- Ti-Au-Ga compound Ti4AuGa3 (P4/mmm, no. 123), substitutional Ge on the Ga site (site 2 of 2), 1/12 substitution: DFT-r2SCAN density of electronic states g(E) within roughly 0.4 eV on either side of the Fermi level 0.713 states/eV per atom
- Zr7C3N4 (Cm, no. 8): r2SCAN+D3(BJ) density of electronic states g(E) within roughly 0.4 eV on either side of the Fermi level 0.228 states/eV per atom
- Yb-Ni-Sn-Pb compound Yb2Ni4SnPb (P4/mmm, no. 123): DFT-r2SCAN (remark: doubtful: the average over energy may be far from the value at the Fermi level itself, and can even change the other way) density of electronic states g(E) within roughly 0.4 eV on either side of the Fermi level 3.610 states/eV per atom
- Ag4GeSb3 (Pm-3m, no. 221): DFT-PBEsol volume per atom 22.1 A^3/atom
- barium silver aluminum germanide (BaAgAlGe2) (I-4m2, no. 119), neutral antisite Al on the Ag sublattice, 25-atom supercell: DFT-PBEsol density of electronic states g(E) within roughly 0.4 eV on either side of the Fermi level 0.389 states/eV per atom
- MgCu2SiS4 (Pmn21, no. 31), substitutional As on the Si site, 1/4 substitution: DFT-r2SCAN unit cell dimension a 7.565 Å, b 6.456 Å, cell length c 6.209 Å, doped-site bond distance d_avg, averaged over the 4 nearest neighbours 2.359 Å, lattice volume change on a per-atom basis 2.089 %
- Bi2Si3O9 (P63/m), Se substituting for Bi, 1 in 4: optB88-vdW (remark: doubtful: it includes the strain energy of another functional's geometry) energy of substitution 5.08 eV
- ScPS4 (P-1), sheet, 2 layers: HSE06+D3 theoretical bandgap 2.98 eV
- Sc2AgGa2 (C2/m), (010) surface, 6.3 Å film: rMS-RPBEl density of electronic states g(E) within roughly 0.2 eV on either side of the Fermi level 0.941 states/eV per atom
- beryllium zinc mercury sulfide (Be2ZnHgS4) (Pm, no. 6): PBEsol+D3 hole conductivity effective mass (directional harmonic mean) 0.862 m_e
- vanadium tungsten nitride (VWN2) (P3m1, no. 156), neutral W vacancy (site 1 of 3), 48-atom supercell, elemental reference states: PET-OMat-S (machine-learned potential) formation energy E_f 0.80 eV
- NaC4N3 (P-1), B substituting for C (site 2 of 4), 3.12% B: r2SCAN+D4 (remark: doubtful: the cell isn't fully relaxed) cell spin magnetic moment 1 Bohr magnetons, maximum spin magnetic moment on a single atom 0.239 Bohr magnetons
- Al7P2As5 (Cm, no. 8), neutral As vacancy (site 3 of 5), 42-atom supercell: optPBE-vdW cell spin magnetic moment 0.997 Bohr magnetons, maximum spin magnetic moment on a single atom 0.046 Bohr magnetons
- aluminum niobium oxide (AlNbO4) (P2/c, no. 13), neutral antisite Nb on the Al sublattice, 48-atom supercell: r2SCANh theoretical width of the largest electronic gap close to E_F 3.491 eV, theoretical E_gap (HOMO-LUMO) 0.966 eV, cell spin magnetic moment 2 Bohr magnetons, maximum spin magnetic moment on a single atom 0.680 Bohr magnetons
- TiNb2Si3Ge3 (C2): DFT-PBEsol polycrystalline longitudinal elastic wave velocity v_l 7.111 km/s, polycrystalline transverse sound velocity 4.415 km/s, Θ_D (elastic) 588.2 K
- Ag8SbP2 (C2/m): DFT-r2SCAN density of electronic states g(E) within roughly 0.4 eV on either side of the Fermi level 0.218 states/eV per atom
- La6As3TeSe2 (P-1, no. 2), substitutional S on the Se site, 1/6 substitution: r2SCAN+D4 density of electronic states g(E) within roughly 0.4 eV on either side of the Fermi level 0.407 states/eV per atom
- Ni-Cu-Zn-Al compound NiCuZnAl (P4mm, no. 99): DFT-r2SCAN volume per atom 12.1 A^3/atom
- Ga4As3Bi (C2, no. 5), substitutional Ge on the As site (site 1 of 2), 1/18 substitution: DFT-r2SCAN unit cell dimension a 8.282 Å, b 11.76 Å, cell length c 4.095 Å, doped-site bond distance d_avg, averaged over the 4 nearest neighbours 2.446 Å, lattice volume change on a per-atom basis -0.099 %
- Hf2PSe2 (R-3m, no. 166), substitutional Zr on the Hf site, 1/14 substitution: r2SCAN+D3(BJ) density of electronic states g(E) within roughly 0.4 eV on either side of the Fermi level 0.278 states/eV per atom
- silver tin selenide (AgSn2Se3) (Immm, no. 71), (010) surface, 8.6 Å thick: DFT-r2SCAN mean distance to the closest neighbouring atom 2.781 Å, film thickness (nucleus to nucleus) 5.718 Å, minimum nearest-neighbour distance 2.597 Å
- Ga3TeSeS (Cm, no. 8): PBEsol+D3(BJ) (remark: doubtful: it includes the strain energy of another functional's geometry) formation energy -0.46 eV atom⁻¹
- Ru-Rh compound RuRh (P-3m1, no. 164), (10-11) surface, 9.0 Å thick: vdW-DF2 density of electronic states g(E) within roughly 0.2 eV on either side of the Fermi level 1.425 states/eV per atom
- Pd-Ni-Sn compound PdNi2Sn4 (C2/m, no. 12), (110) surface, 3.9 Å thick: DFT-HSE06 (remark: doubtful) density of electronic states g(E) within roughly 0.2 eV on either side of the Fermi level 0.412 states/eV per atom
- Mg-In-Sn compound MgIn6Sn2 (P-3m1, no. 164), (10-11) surface, 8.2 Å thick: DFT-PBEsol theoretical bandgap 0.00 eV
- scandium vanadium boride (ScVB4) (P6/mmm, no. 191), (11-20) surface, 4.5 Å thick: PET-OMAD-S (machine-learned potential) specific surface energy 3.34 J/m²
- Ni3In7 (Im-3m), neutral In vacancy (4-fold site), 40-atom cell, Ni-rich: BEEF-vdW (remark: doubtful: it includes the strain energy of another functional's geometry) formation energy E_f 1.40 eV
- YbH2O2Cl (P21/m, no. 11), (010) surface, 3.5 Å thick: SOGGA (remark: 4f levels left out) IP 6.69 eV
- MgSc2Pd3 (P4/mmm), neutral Pd vacancy (next to 6 Pd and 8 Sc), 24-atom cell: OFR2 density of electronic states g(E) within roughly 0.4 eV on either side of the Fermi level 0.573 states/eV per atom
- Ba2CuGa7 (Cmm2), Al substituting for Ga (site 2 of 5), 1 in 21: DFT-r2SCAN energy of substitution 0.32 eV
- NbV2C (Cmcm), (010) surface, 4.4 Å film: r2SCAN+D3(BJ)-ATM density of electronic states g(E) within roughly 0.2 eV on either side of the Fermi level 1.201 states/eV per atom
- Zr4AuGa (P4/mcc), (101) surface, 4.2 Å film: DFT-r2SCAN specific surface energy 1.69 J/m²